Computed values

NdZr15O32 [P1] by DFT-PBEsol -> atomic volume 12 Å³ per atom